Cu2ZnO4 (#141) was studied in r2SCAN+U, where its magnetization M equals 0.0 μB/atom.

Within r2SCAN meta-GGA, Cu5Be7 (#166) is found to have a magnetization M of 0.0 μB/atom.